Computed values

* Ta5Mo4Co (001) surface (P4/mmm, No. 123): r²SCAN electron work function 4.3 eV